Computed values

Calculations on Sr4Li4As3P (Pm) with PBEsol yield a bulk modulus B0 of 43 GPa. Calculations on Nb2RhAu2 (Immm) with PBEsol yield a bulk modulus B0 of 215 GPa. With PET-OMAD-S (machine-learned potential), we obtain for NaAu3TiTe4 (P-43m) a bulk modulus B0 of 36 GPa. With PBEsol, we obtain for AuV4C3 (P6_3/mmc) a bulk modulus B0 of 254 GPa. With r²SCAN, we obtain for Al3AgNiCo (I4/mmm) a bulk modulus B0 of 146 GPa. Calculations on Bi2Cu2O2SSe (P4mm) with rVV10 yield a bulk modulus B0 of 77 GPa. Calculations on Cu2SiSSe2 (Cmc2_1) with PET-OMAD-S (machine-learned potential) yield a bulk modulus B0 of 77 GPa. With GFN1-xTB (tight binding), we obtain for In8P5As3 (Cm) a bulk modulus B0 of 62 GPa.